{"compound": "VSeS", "space_group": "P-6m2", "method": "PBE+D3(BJ)", "formation energy from the elements [eV atom⁻¹]": -0.83}
{"compound": "stannite-type Cu2ZnGeSe4", "method": "PET-OMat-S (machine-learned potential)", "formation energy from the elements [eV atom⁻¹]": -0.36}
{"compound": "Pb3ZnS2Se2", "space_group": "I4/mmm", "method": "PET-OMAD-S (machine-learned potential)", "formation energy from the elements [eV atom⁻¹]": -0.44}
{"compound": "ordered Ga0.75In0.25Sb", "space_group": "R3m", "method": "PET-OMat-S (machine-learned potential)", "formation energy from the elements [eV atom⁻¹]": -0.12}
{"compound": "ScTaC2", "space_group": "Imma", "method": "DFT-r2SCAN", "remark": "doubtful: it includes the strain energy of another functional's geometry", "formation energy from the elements [eV atom⁻¹]": -0.86}
{"compound": "ordered Si1.5Sn0.5C", "space_group": "I-4m2", "method": "PET-OMat-S (machine-learned potential)", "formation energy from the elements [eV atom⁻¹]": 0.18}
{"compound": "CaNi5", "space_group": "P6/mmm", "method": "DFT-PBEsol", "formation energy from the elements [eV atom⁻¹]": -0.07}
{"compound": "Cu4AuAgSn4", "space_group": "Pm", "method": "SevenNet-l3i5 (machine-learned potential)", "formation energy from the elements [eV atom⁻¹]": 0.01}